Simulation summary

Compound & Space group & Functional & Elastic constant C33 [GPa] & Elastic constant C44 [GPa] & Poisson's ratio (Hill average) & Longitudinal speed of sound in a polycrystal [km/s] & Transverse speed of sound in a polycrystal [km/s] & Elastic Debye temperature [K] \\
\hline
Rh2Cu7 & P-31m & DFT (PBEsol) & 334.1 & 59.85 & 0.327 & 5.422 & 2.748 & 401.4 \\